Q: What does HSE06 give for W on Zn's site with added H near the interface of amorphous Al2O3 on amorphous InGaZn4O7 (0.0 Å into the amorphous Al2O3 from interface 1) (remark: one site in one model; the passivant doesn't stay bonded at the defect; its depth differs with its charge)?
A: The net spin moment (charge state +5) is 0.00 μB.

Task: estimate the HSE06-D3(BJ) on r2SCAN+rVV10 geometries result for one N atom on free-standing graphene with a trivacancy (where it lands) (remark: bonds of the sheet break open).
Answer: net spin moment 1 μB